DFT results

[optB88-vdW] GaSn₂Sb(110) surface (I4̄2d, no. 122), 4.5 Å film (remark: doubtful: it includes the strain energy of another functional's geometry): E_surf = 0.52 J m-2